Relaxed structures from a DFT study of F on C's site next to Si on C's site in SiC (P63mc)

They can include metastable forms and reference structures, such as a clean host or a free molecule. Learned potentials proposed many of the starting structures, and made any amorphous part.

A periodic cell (C198FSi201, charge +3), relaxed in DD-r2SCAN (15.1% exact exchange):
400
Lattice="15.3472 0 0 -7.6736 13.2911 0 0 0 20.0951" pbc="T T T"
C -4.587 7.966 1.849
C 6.112 10.645 1.844
C 3.079 0.007 1.872
C 6.14 0 1.881
C 9.206 0.001 1.882
C 12.271 0.003 1.877
C 15.337 0.008 1.87
C 1.535 2.657 1.884
C 4.605 2.656 1.882
C 7.673 2.656 1.88
C 10.741 2.656 1.879
C 13.811 2.658 1.882
C -3.068 5.313 1.879
C 0.001 5.314 1.883
C 3.069 5.314 1.882
C 6.136 5.3 1.859
C 9.21 5.301 1.857
C -1.531 7.974 1.881
C 1.532 7.974 1.881
C 4.589 7.978 1.859
C 7.669 7.962 1.86
C -6.13 10.638 1.902
C -3.056 10.635 1.871
C 0.001 10.634 1.882
C 3.063 10.635 1.879
Si 6.101 7.064 2.45
Si 9.236 7.063 2.444
Si -4.557 9.718 2.442
Si 7.625 9.75 2.392
Si -6.139 12.458 2.445
Si -0.004 1.783 2.503
Si 3.072 1.781 2.505
Si 6.14 1.773 2.506
Si 9.207 1.772 2.507
Si 12.274 1.775 2.503
Si -1.533 4.43 2.506
Si 1.535 4.431 2.509
Si 4.601 4.426 2.503
Si 7.673 4.426 2.496
Si 10.746 4.424 2.5
Si -3.055 7.078 2.499
Si 0.003 7.085 2.506
Si 3.061 7.086 2.503
Si -1.522 9.742 2.504
Si 1.532 9.744 2.505
Si 4.588 9.744 2.491
Si -3.061 12.408 2.498
Si 0.001 12.405 2.507
Si 3.063 12.406 2.504
Si 6.124 12.413 2.487
C 6.096 7.065 4.326
C 9.25 7.064 4.322
C 7.633 9.778 4.289
C -0.001 1.766 4.402
C 3.068 1.763 4.403
C 6.139 1.771 4.401
C 9.208 1.773 4.401
C 12.277 1.775 4.396
C -1.532 4.429 4.4
C 1.536 4.424 4.404
C 4.602 4.424 4.399
C 7.675 4.432 4.395
C 10.747 4.427 4.396
C -3.064 7.089 4.398
C 0 7.084 4.398
C 3.064 7.087 4.398
C -4.585 9.734 4.379
C -1.536 9.745 4.402
C 1.531 9.744 4.399
C 4.599 9.748 4.395
Si 9.204 10.632 4.436
C -6.142 12.428 4.382
C -3.068 12.403 4.398
C -0.001 12.404 4.402
C 3.064 12.406 4.4
C 6.127 12.412 4.389
Si 7.674 7.952 4.696
Si 3.088 0.001 5.01
Si 6.147 0.005 5.019
Si 9.204 0.004 5.021
Si 12.259 0.013 5.013
Si 15.322 0.003 4.998
Si 1.535 2.656 5.022
Si 4.605 2.656 5.018
Si 7.674 2.658 5.021
Si 10.742 2.657 5.018
Si 13.809 2.661 5.013
Si -3.066 5.31 5.017
Si 0.003 5.313 5.021
Si 3.07 5.314 5.022
Si 6.137 5.308 5.011
Si 9.213 5.301 5.01
Si -1.525 7.969 5.019
Si 1.529 7.971 5.019
Si 4.591 7.975 5.012
Si 10.749 7.955 5.001
Si -3.05 10.644 5.013
Si 0.003 10.633 5.019
Si 3.056 10.636 5.016
Si 6.109 10.654 4.99
Si 7.647 8.062 6.836
C 0.003 0 6.898
C 6.138 0 6.908
C 9.202 0.003 6.908
C 12.256 0.028 6.905
C 1.535 2.645 6.91
C 4.592 2.644 6.904
C -1.529 2.665 6.902
C 7.673 2.657 6.908
C 10.752 2.65 6.905
C -3.053 5.311 6.906
C 0.007 5.309 6.907
C 3.069 5.313 6.909
C 6.118 5.285 6.907
C 9.25 5.269 6.906
C -4.505 7.968 6.905
C -1.506 7.968 6.906
C 1.512 7.969 6.904
C 4.524 7.979 6.909
C -3.043 10.626 6.909
C 0.005 10.629 6.906
C 3.047 10.634 6.906
C 6.069 10.698 6.899
C -4.615 13.273 6.904
F -5.801 10.63 7.099
Si 4.62 0.898 7.545
Si 7.674 0.891 7.541
Si 10.725 0.9 7.542
Si 13.769 0.928 7.548
Si 0.006 3.546 7.542
Si 3.068 3.544 7.542
Si 6.125 3.521 7.54
Si 9.228 3.513 7.539
Si 12.278 3.543 7.541
Si -1.519 6.195 7.542
Si 1.534 6.199 7.541
Si 0.007 8.857 7.543
Si 3.012 8.856 7.543
Si -1.495 11.527 7.545
Si 1.522 11.528 7.542
Si 4.516 11.577 7.548
Si 1.539 0.894 7.561
Si 7.695 6.007 7.621
Si 4.596 6.201 7.552
Si 10.769 6.166 7.556
Si -2.992 8.847 7.558
Si -4.398 11.614 7.626
Si 9.448 8.774 7.712
Si 5.895 8.983 7.655
Si 7.328 11.711 7.681
C 1.536 0.884 9.438
C 4.604 0.887 9.43
C 7.672 0.888 9.428
C 10.739 0.89 9.43
C 13.809 0.889 9.431
C 0.001 3.543 9.429
C 3.07 3.544 9.429
C 6.136 3.541 9.429
C 9.212 3.542 9.43
C 12.279 3.545 9.429
C -1.53 6.201 9.43
C 1.536 6.202 9.429
C 4.607 6.206 9.44
C 10.747 6.204 9.442
C -3.051 8.86 9.441
C 0.003 8.862 9.431
C 3.058 8.863 9.433
C -4.587 11.529 9.444
C -1.53 11.521 9.431
C 1.53 11.523 9.429
C 4.59 11.531 9.434
C 7.658 11.52 9.445
C 7.677 6.17 9.483
C 6.097 8.885 9.502
C 9.263 8.877 9.506
Si 0 0.037 10.085
Si 3.078 0.024 10.079
Si 6.145 0.004 10.06
Si 9.205 0.004 10.057
Si 12.265 0.012 10.067
Si -1.535 2.67 10.06
Si 1.536 2.67 10.061
Si 4.604 2.663 10.059
Si 7.674 2.659 10.056
Si 10.744 2.659 10.06
Si -3.059 5.313 10.062
Si 0.005 5.316 10.057
Si 3.067 5.317 10.058
Si 6.128 5.303 10.08
Si 9.22 5.3 10.085
Si -4.554 7.958 10.112
Si -1.515 7.967 10.066
Si 1.53 7.971 10.061
Si 4.572 7.968 10.092
Si 7.659 7.965 10.062
Si -3.04 10.625 10.081
Si 0.005 10.631 10.06
Si 3.053 10.633 10.062
Si 6.095 10.636 10.113
Si -6.122 10.652 10.084
C -0.002 0.004 11.946
C 3.071 0.003 11.944
C 6.139 0.002 11.936
C 9.207 0.002 11.935
C 12.276 0.004 11.94
C -1.534 2.659 11.936
C 1.535 2.659 11.937
C 4.604 2.659 11.937
C 7.674 2.66 11.935
C 10.744 2.66 11.937
C -3.065 5.316 11.94
C 0.002 5.316 11.936
C 3.068 5.316 11.938
C -1.53 7.973 11.942
C 1.534 7.973 11.939
C 7.675 7.978 11.935
C -6.139 10.645 11.941
C -3.066 10.634 11.945
C 0 10.633 11.937
C 3.067 10.635 11.938
C 6.134 5.314 11.95
C 9.216 5.313 11.952
C -4.591 7.971 11.965
C 4.594 7.972 11.957
C 6.134 10.646 11.964
Si 0 1.782 12.574
Si 3.071 1.779 12.573
Si 6.14 1.775 12.568
Si 9.208 1.774 12.567
Si 12.276 1.777 12.571
Si -1.531 4.431 12.57
Si 1.535 4.432 12.57
Si 4.6 4.43 12.575
Si 7.674 4.428 12.573
Si 10.75 4.428 12.577
Si -3.056 7.082 12.584
Si 0.004 7.086 12.572
Si 3.062 7.084 12.579
Si 6.135 7.086 12.574
Si 9.211 7.085 12.576
Si -4.598 9.748 12.578
Si -1.527 9.744 12.574
Si 1.533 9.745 12.57
Si 4.593 9.746 12.582
Si 7.671 9.749 12.576
Si -6.137 12.416 12.581
Si -3.063 12.409 12.574
Si 0.001 12.406 12.568
Si 3.065 12.408 12.57
Si 6.132 12.417 12.584
C 0 1.774 14.456
C 3.069 1.773 14.455
C 6.139 1.773 14.452
C 9.209 1.773 14.452
C 12.278 1.774 14.454
C -1.533 4.43 14.455
C 1.534 4.43 14.455
C 4.602 4.43 14.457
C 7.674 4.43 14.456
C 10.747 4.43 14.458
C -3.065 7.087 14.463
C 0.001 7.087 14.456
C 3.066 7.086 14.46
C 6.14 7.09 14.456
C 9.208 7.089 14.457
C -4.604 9.75 14.457
C -1.534 9.746 14.456
C 1.534 9.746 14.454
C 4.602 9.748 14.46
C 7.675 9.749 14.455
C -6.139 12.408 14.459
C -3.069 12.407 14.455
C 0 12.405 14.453
C 3.069 12.407 14.453
C 6.138 12.41 14.461
Si -0.001 0.005 15.08
Si 3.072 0.003 15.077
Si 6.141 0.002 15.074
Si 9.208 0.002 15.074
Si 12.274 0.004 15.076
Si -1.535 2.66 15.077
Si 1.535 2.661 15.077
Si 4.605 2.659 15.076
Si 7.674 2.657 15.073
Si 10.743 2.658 15.076
Si -3.066 5.314 15.079
Si 0.001 5.316 15.077
Si 3.067 5.315 15.079
Si 6.138 5.315 15.074
Si 9.209 5.314 15.074
Si -4.602 7.974 15.076
Si -1.531 7.973 15.079
Si 1.533 7.974 15.078
Si 4.601 7.973 15.076
Si 7.674 7.974 15.075
Si -6.139 10.635 15.077
Si -3.066 10.635 15.075
Si 0.001 10.634 15.075
Si 3.065 10.635 15.075
Si 6.137 10.636 15.076
C 0 0.002 16.96
C 3.07 0.001 16.958
C 6.14 0.001 16.955
C 9.207 0 16.956
C 12.276 0.003 16.955
C -1.535 2.659 16.957
C 1.535 2.659 16.958
C 4.603 2.658 16.956
C 7.673 2.657 16.953
C 10.744 2.657 16.956
C -3.067 5.315 16.958
C 0 5.316 16.958
C 3.068 5.315 16.958
C 6.137 5.315 16.954
C 9.209 5.315 16.953
C -4.603 7.975 16.956
C -1.532 7.974 16.958
C 1.533 7.974 16.957
C 4.602 7.974 16.955
C 7.674 7.975 16.955
C -6.138 10.634 16.957
C -3.068 10.634 16.956
C 0 10.633 16.956
C 3.066 10.634 16.954
C 6.138 10.635 16.956
Si 1.535 0.889 17.581
Si 4.607 0.888 17.58
Si 7.674 0.886 17.581
Si 10.74 0.887 17.582
Si 13.809 0.888 17.58
Si 0 3.545 17.584
Si 3.07 3.544 17.583
Si 6.139 3.541 17.578
Si 9.208 3.541 17.577
Si 12.277 3.543 17.583
Si -1.533 6.202 17.584
Si 1.534 6.202 17.584
Si 4.602 6.201 17.579
Si 7.673 6.199 17.573
Si 10.745 6.199 17.576
Si -3.064 8.861 17.576
Si 0.001 8.861 17.583
Si 3.066 8.862 17.578
Si 6.136 8.86 17.574
Si 9.209 8.861 17.575
Si -4.602 11.52 17.576
Si -1.531 11.521 17.579
Si 1.533 11.521 17.582
Si 4.598 11.522 17.574
Si 7.673 11.521 17.577
C 1.535 0.887 19.472
C 4.607 0.887 19.47
C 7.673 0.885 19.472
C 10.74 0.886 19.472
C 13.808 0.887 19.47
C 0 3.544 19.475
C 3.069 3.543 19.474
C 6.138 3.538 19.466
C 9.207 3.538 19.465
C 12.277 3.543 19.473
C -1.534 6.202 19.474
C 1.534 6.202 19.474
C 4.602 6.201 19.468
C 7.673 6.196 19.461
C 10.744 6.198 19.464
C -3.063 8.862 19.464
C 0 8.862 19.473
C 3.064 8.864 19.466
C 6.135 8.86 19.463
C 9.21 8.861 19.471
C -4.6 11.52 19.472
C -1.531 11.521 19.47
C 1.532 11.521 19.472
C 4.595 11.524 19.461
C 7.674 11.519 19.473
Si -0.005 0.007 20.073
Si 3.075 0.007 20.075
Si 6.142 0.001 20.087
Si 9.206 0 20.09
Si 12.271 0.003 20.083
Si -1.536 2.66 20.088
Si 1.535 2.661 20.089
Si 4.604 2.658 20.088
Si 7.673 2.656 20.086
Si 10.741 2.657 20.087
Si -3.067 5.314 20.086
Si 0.001 5.316 20.091
Si 3.068 5.316 20.089
Si 6.136 5.307 20.073
Si 9.209 5.306 20.07
Si -4.593 7.969 20.06
Si -1.53 7.973 20.086
Si 1.533 7.974 20.088
Si 4.594 7.975 20.072
Si 7.669 7.966 20.061
Si -6.133 10.636 20.065
Si -3.059 10.633 20.073
Si 0.002 10.633 20.089
Si 3.063 10.634 20.084
Si 6.122 10.637 20.057

A periodic cell (C198FSi201, charge +1), relaxed in DD-r2SCAN (15.1% exact exchange):
400
Lattice="15.3472 0 0 -7.6736 13.2911 0 0 0 20.0951" pbc="T T T"
Si -0.004 10.634 -0.002
C 6.104 10.649 1.834
C 3.074 0.007 1.863
C 6.133 0 1.884
C 9.199 0.003 1.882
C 12.263 0.008 1.873
C 15.328 0.015 1.857
C 1.533 2.658 1.882
C 4.6 2.656 1.885
C 7.668 2.659 1.882
C 10.736 2.661 1.879
C 13.803 2.666 1.877
C -3.074 5.322 1.881
C -0.001 5.316 1.882
C 3.068 5.315 1.882
C 6.134 5.306 1.865
C 9.206 5.309 1.862
C -4.598 7.985 1.868
C -1.535 7.976 1.882
C 1.531 7.975 1.88
C 4.59 7.978 1.861
C 7.667 7.967 1.851
C -6.145 10.647 1.858
C -3.077 10.633 1.888
C -0.008 10.634 1.884
C 3.055 10.637 1.875
Si 7.631 9.761 2.398
Si -6.149 12.446 2.444
Si -0.01 1.786 2.498
Si 3.067 1.771 2.51
Si 6.135 1.772 2.512
Si 9.202 1.775 2.51
Si 12.269 1.779 2.504
Si -1.539 4.437 2.507
Si 1.534 4.43 2.51
Si 4.601 4.426 2.51
Si 7.671 4.431 2.503
Si 10.741 4.432 2.506
Si -3.067 7.092 2.509
Si 0 7.087 2.507
Si 3.064 7.087 2.505
Si 6.113 7.076 2.465
Si 9.226 7.077 2.463
Si -4.61 9.75 2.488
Si -1.538 9.744 2.512
Si 1.525 9.746 2.506
Si 4.584 9.748 2.487
Si -3.074 12.407 2.508
Si -0.006 12.405 2.511
Si 3.058 12.409 2.505
Si 6.121 12.416 2.484
C 6.11 7.075 4.345
C 9.243 7.076 4.335
C 7.606 9.785 4.254
C -6.164 12.454 4.326
C -0.013 1.79 4.39
C 3.064 1.752 4.41
C 6.136 1.768 4.404
C 9.203 1.775 4.402
C 12.27 1.782 4.394
C -1.538 4.441 4.398
C 1.539 4.423 4.403
C 4.605 4.421 4.404
C 7.674 4.433 4.399
C 10.743 4.434 4.398
C -3.069 7.102 4.401
C 0.005 7.082 4.396
C 3.068 7.085 4.398
C -1.546 9.742 4.404
C 1.522 9.743 4.397
C 4.577 9.747 4.383
C -4.648 9.772 4.439
C -3.077 12.398 4.404
C -0.008 12.402 4.403
C 3.056 12.408 4.398
C 6.116 12.42 4.382
Si 9.118 10.679 4.695
Si 7.674 7.985 4.764
Si 9.197 0.004 5.024
Si 12.254 0.017 5.015
Si 15.312 0.032 4.99
Si 4.599 2.645 5.025
Si 1.534 2.652 5.023
Si 7.67 2.659 5.024
Si 10.737 2.664 5.021
Si 13.8 2.674 5.016
Si -3.071 5.324 5.024
Si 0.005 5.312 5.021
Si 3.073 5.311 5.024
Si 6.141 5.314 5.019
Si 9.211 5.316 5.018
Si -4.605 7.973 5.037
Si -1.522 7.968 5.022
Si 1.535 7.969 5.02
Si 4.597 7.976 5.014
Si -3.064 10.639 5.041
Si -0.006 10.631 5.025
Si 3.047 10.636 5.017
Si 6.084 10.651 4.981
Si -4.614 13.265 5.024
Si -1.539 13.288 5.026
F 8.597 11.004 6.38
C 9.195 0.004 6.909
C 12.242 0.036 6.902
C 15.295 0.054 6.893
C 1.539 2.629 6.908
C 4.585 2.614 6.909
C -1.543 2.679 6.902
C 7.671 2.656 6.91
C 10.745 2.656 6.906
C -3.054 5.314 6.91
C 0.018 5.298 6.906
C 3.079 5.305 6.91
C 6.13 5.292 6.91
C 9.251 5.277 6.91
C -1.464 7.947 6.905
C -4.469 7.953 6.921
C 1.538 7.963 6.904
C 4.556 7.978 6.905
Si 7.833 8.162 6.917
C -2.981 10.598 6.919
C 0.017 10.625 6.909
C 3.038 10.636 6.904
C 6.016 10.713 6.886
C -4.656 13.16 6.919
C -1.54 13.278 6.911
Si 4.58 0.831 7.543
Si 1.527 0.855 7.545
Si 7.663 0.887 7.54
Si 10.72 0.903 7.538
Si 13.767 0.934 7.537
Si 0.008 3.533 7.537
Si 3.069 3.528 7.538
Si 6.122 3.515 7.539
Si 9.223 3.525 7.538
Si 12.274 3.552 7.538
Si -1.509 6.183 7.54
Si 1.545 6.192 7.537
Si 4.608 6.203 7.546
Si -2.954 8.823 7.543
Si 0.03 8.852 7.541
Si 3.039 8.858 7.538
Si -1.495 11.513 7.547
Si 1.523 11.525 7.539
Si 4.517 11.575 7.536
Si 7.42 11.658 7.546
Si 7.707 6.061 7.61
Si 10.769 6.195 7.558
Si 5.956 8.983 7.615
Si 9.654 9.114 7.723
Si -4.503 11.361 7.66
C 1.543 0.875 9.431
C 4.605 0.877 9.431
C 7.672 0.886 9.429
C 10.739 0.89 9.428
C 13.81 0.887 9.425
C 0.006 3.536 9.427
C 3.072 3.538 9.427
C 6.137 3.538 9.429
C 9.213 3.541 9.431
C 12.281 3.543 9.429
C -1.523 6.195 9.431
C 1.543 6.198 9.428
C 4.612 6.204 9.436
C 10.753 6.2 9.447
C -3.039 8.854 9.44
C 0.014 8.857 9.432
C 3.069 8.862 9.43
C -1.517 11.515 9.437
C 1.538 11.522 9.429
C 4.597 11.532 9.427
C 7.692 11.505 9.379
C 7.682 6.171 9.483
C 6.11 8.881 9.483
C 9.277 8.869 9.54
C -4.559 11.523 9.513
Si 0.006 0.01 10.047
Si 7.686 7.974 10.048
Si 3.085 0.005 10.078
Si 9.207 0.002 10.052
Si 12.27 0.009 10.056
Si -1.532 2.661 10.053
Si 1.54 2.655 10.051
Si 4.606 2.652 10.051
Si 7.675 2.657 10.052
Si 10.745 2.659 10.055
Si -3.058 5.312 10.058
Si 0.01 5.31 10.052
Si 3.075 5.312 10.052
Si 6.137 5.304 10.072
Si 9.223 5.304 10.078
Si -4.558 7.959 10.107
Si -1.511 7.964 10.062
Si 1.541 7.969 10.056
Si 4.591 7.972 10.077
Si -6.106 10.639 10.099
Si -3.03 10.621 10.09
Si 0.013 10.628 10.058
Si 3.066 10.634 10.054
Si 6.124 10.638 10.069
Si -1.529 13.287 10.056
C 9.209 0 11.934
C 12.278 0.003 11.935
C -1.531 2.657 11.933
C 1.539 2.655 11.933
C 4.607 2.655 11.934
C 7.676 2.658 11.934
C 10.746 2.659 11.936
C -3.06 5.313 11.941
C 0.007 5.312 11.934
C 3.073 5.312 11.935
C 6.138 5.312 11.947
C -1.522 7.968 11.944
C 1.541 7.97 11.937
C 4.602 7.971 11.95
C 7.679 7.976 11.936
C 0.007 10.629 11.939
C 3.073 10.633 11.935
C 6.145 10.645 11.94
C -7.672 13.287 11.927
C -1.532 13.289 11.937
C 3.073 0.004 11.952
C 9.219 5.312 11.952
C -4.58 7.966 11.972
C -6.14 10.646 11.962
C -3.053 10.625 11.96
Si 0.003 1.773 12.56
Si 3.074 1.775 12.571
Si 6.142 1.771 12.564
Si 9.21 1.773 12.564
Si 12.279 1.775 12.564
Si -1.527 4.428 12.566
Si 1.539 4.427 12.563
Si 4.605 4.426 12.568
Si 7.677 4.428 12.569
Si 10.752 4.428 12.573
Si -3.051 7.08 12.584
Si 0.01 7.083 12.568
Si 3.07 7.082 12.571
Si 6.143 7.087 12.567
Si 9.215 7.087 12.572
Si -4.595 9.745 12.579
Si -1.521 9.739 12.578
Si 1.54 9.743 12.566
Si 4.605 9.747 12.565
Si 7.675 9.747 12.571
Si -6.136 12.414 12.579
Si -3.063 12.405 12.573
Si 0.004 12.403 12.565
Si 3.069 12.406 12.563
Si 6.138 12.412 12.568
C 0.001 1.772 14.448
C 3.07 12.406 14.45
C 3.071 1.775 14.456
C 6.14 1.772 14.452
C 9.21 1.772 14.452
C 12.279 1.774 14.45
C -1.53 4.429 14.453
C 1.537 4.429 14.452
C 4.604 4.429 14.455
C 7.676 4.429 14.455
C 10.749 4.43 14.458
C -3.06 7.085 14.466
C 0.005 7.085 14.455
C 3.07 7.085 14.456
C 6.141 7.088 14.453
C 9.211 7.089 14.457
C -4.602 9.748 14.461
C -1.529 9.743 14.462
C 1.537 9.745 14.453
C 4.605 9.748 14.451
C 7.673 9.748 14.455
C -6.139 12.41 14.46
C -3.067 12.405 14.458
C 0.001 12.404 14.453
C 6.14 12.409 14.452
Si -0.001 0.004 15.074
Si 3.072 0.003 15.075
Si 6.142 0 15.074
Si 9.209 0.001 15.072
Si 12.276 0.003 15.069
Si -1.533 2.659 15.071
Si 1.536 2.659 15.072
Si 4.606 2.658 15.074
Si 7.675 2.657 15.072
Si 10.745 2.658 15.073
Si -3.064 5.314 15.079
Si 0.003 5.315 15.075
Si 3.07 5.314 15.074
Si 6.139 5.315 15.071
Si 9.211 5.315 15.073
Si -4.6 7.973 15.075
Si -1.528 7.971 15.081
Si 1.537 7.973 15.075
Si 4.605 7.974 15.07
Si 7.675 7.974 15.072
Si -6.139 10.635 15.073
Si -3.065 10.633 15.076
Si 0.003 10.632 15.076
Si 3.069 10.634 15.07
Si 6.138 10.635 15.07
C 12.274 0.004 16.95
C -0.003 0.004 16.954
C 3.07 0.002 16.956
C 6.139 0 16.957
C 9.206 0.001 16.954
C -1.536 2.66 16.953
C 1.533 2.66 16.955
C 4.603 2.658 16.955
C 7.673 2.657 16.954
C 10.742 2.659 16.954
C -3.068 5.316 16.96
C 0 5.316 16.957
C 3.068 5.315 16.956
C 6.137 5.315 16.953
C 9.209 5.316 16.954
C -4.602 7.975 16.956
C -1.532 7.974 16.961
C 1.533 7.974 16.956
C 4.602 7.975 16.951
C 7.673 7.975 16.952
C -6.14 10.635 16.954
C -3.068 10.633 16.956
C -0.001 10.633 16.958
C 3.065 10.634 16.95
C 6.135 10.636 16.951
Si 1.534 0.889 17.579
Si 4.606 0.888 17.581
Si 7.672 0.887 17.583
Si 10.739 0.888 17.58
Si 13.807 0.89 17.577
Si -0.001 3.545 17.583
Si 3.069 3.544 17.583
Si 6.138 3.543 17.58
Si 9.207 3.543 17.579
Si 12.276 3.545 17.583
Si -1.534 6.202 17.586
Si 1.534 6.202 17.584
Si 4.602 6.202 17.578
Si 7.672 6.2 17.574
Si 10.744 6.203 17.581
Si -3.067 8.862 17.581
Si 0.001 8.862 17.586
Si 3.066 8.863 17.577
Si 6.136 8.861 17.572
Si 9.208 8.861 17.575
Si -4.602 11.521 17.576
Si -1.535 11.52 17.584
Si 1.532 11.521 17.582
Si 4.596 11.524 17.571
Si 7.671 11.522 17.573
C 1.532 0.889 19.467
C 4.605 0.889 19.468
C 7.669 0.887 19.473
C 10.735 0.89 19.469
C 13.802 0.892 19.464
C -0.003 3.545 19.473
C 3.068 3.544 19.473
C 6.136 3.541 19.468
C 9.204 3.542 19.467
C 12.273 3.547 19.472
C -1.536 6.203 19.475
C 1.533 6.203 19.473
C 4.601 6.202 19.467
C 7.67 6.198 19.46
C 10.741 6.205 19.471
C -3.068 8.864 19.47
C -0.002 8.862 19.475
C 3.063 8.865 19.465
C 6.133 8.863 19.458
C 9.206 8.863 19.463
C -4.603 11.523 19.464
C -1.539 11.52 19.476
C 1.527 11.522 19.471
C 4.589 11.527 19.455
C 7.667 11.524 19.461
Si 3.072 0.006 20.076
Si 6.136 0.002 20.093
Si 9.202 0.002 20.092
Si 12.267 0.005 20.082
Si 15.336 0.009 20.071
Si 1.533 2.66 20.09
Si 4.602 2.658 20.092
Si 7.67 2.658 20.091
Si 10.737 2.66 20.09
Si 13.806 2.663 20.088
Si -3.072 5.319 20.091
Si -0.001 5.317 20.093
Si 3.068 5.316 20.091
Si 6.135 5.311 20.079
Si 9.205 5.312 20.078
Si -4.602 7.98 20.078
Si -1.534 7.975 20.092
Si 1.532 7.975 20.09
Si 4.595 7.977 20.075
Si 7.668 7.969 20.064
Si -6.139 10.639 20.064
Si -3.072 10.634 20.089
Si 3.06 10.637 20.084
Si 6.119 10.642 20.057
